DFT results

[DFT (PBEsol)] a 4-atom Nb cluster on bare cubic TaN(100), distorted, lowest form found, unreacted with the surface (remark: the same calculation in r2SCAN+rVV10 missed its lab check; rests on an intact structure that is metastable against reacting with the surface; the program warned about an electronic state; a soft, vacancy-free slab, unlike the real crystal): E_b = (E_slab + n E_atom − E_cluster/slab)/n = 6.59 eV
[DFT (PBEsol)] a 3-atom Nb cluster on bare GaAs(110), lowest form found, unreacted with the surface (remark: the same calculation in r2SCAN+rVV10 missed its lab check; an atom lies within the surface; the program warned about an electronic state; the flat form isn't level): E_b = (E_slab + n E_atom − E_cluster/slab)/n = 6.50 eV
[HSE06+D3(BJ)//r²SCAN+rVV10] 2-atom Nb cluster on the bare GaN(10-10) surface, lowest form found, unreacted with the surface (remark: the same calculation in r2SCAN+rVV10 missed its lab check; rests on an intact structure that is metastable against reacting with the surface): E_b = (E_slab + n E_atom − E_cluster/slab)/n = 4.76 eV
[HSE06+D3(BJ)//r²SCAN+rVV10] a 6-atom Pd cluster on α-cristobalite SiO2(101) with 2.4 OSiMe3 and 2.4 OH per nm², lowest form found, unreacted with the surface (remark: the same calculation in r2SCAN+rVV10 missed its lab check; may include a change of the surface itself; an atom lies within the surface): E_b = (E_slab + n E_atom − E_cluster/slab)/n = 1.98 eV